DFT results

## ZnGeN2 (space group R3m), on the lattice of ZnSiN2
PBE results
remark: doubtful
Ge-site bond distance averaged over the first neighbor shell: 1.755 Å

## GeSiO4 (space group P2)
PBEsol results
Ge-site bond distance averaged over the first neighbor shell: 1.941 Å